Calculated properties

formula	space group	case	method	calculated Eg [eV]	lab value
Ba2LaO4Sr	#12	-	HSE	0.00	-
Co4GeIn3	#47	-	rVV10	0.00	-
S4ScY3	#221	-	HSE	0.00	-
HHfIO	#166	-	rVV10	2.20	-
Pb2H2O2ClBr	P3m1	-	OFR2	3.06	-
HfO2	#12	-	r²SCANh	6.38	HfO2 (phase not stated): band gap 5.8 eV
Zn6SeSTe4	I222	-2.4% biaxial strain in the (010) plane	RS-DDH	0.93	-
CuFr5O2Te	#123	-2% biaxial strain in the (110) plane	HISS	1.97	-
Cd2CuGaSe4	#82	-3.6% biaxial strain in the (110) plane, other dimensions held	DD-r²SCANH	1.47	-
Fe2OsP8Ru	#12	+2% uniaxial strain along [001]	HSE	1.32	-
CGeMo2	#160	-	HSE12	0.00	-
Hg4Pb2S3Se3	#1	-	GW (G₀W₀@HSE06)	2.16	-
CoLa2NiO6	#148	+2.4% shear strain between [11-20] and [1-100]	HSE	1.09	-
OZn	-	-2.25% biaxial strain in the (10-10) plane, other dimensions held	rev-vdW-DF2	0.79	unstrained OZn (P63mc): band gap 3.2 eV (bulk)
Ti4RuAlN2	P-6m2	-	HSE	0.00	-
TaNiSb	P63/mmc	-	HSE	0.00	-
wolframite-type O4ScTa	-	+1% uniaxial strain along [100]	revPBE0+SOC	6.61	-
GaGe	P4/nmm	on the lattice of SnGe	HSE	0.00	-
Hf2N2Se	C2/m	-	HSE	1.44	-
W4Se5STe2	P1	-	DD-r²SCANH	1.35	-
Ag3RbSe2	#164	-	PBEsol+SOC	1.52	-
BeCuP	F-43m	-	r²SCANh	1.39	-
O4SiSn	#65	at 5 GPa	evGW@r²SCAN	5.69	-
Ca3Pt2Au	P4/mmm	-	r²SCAN	0.00	-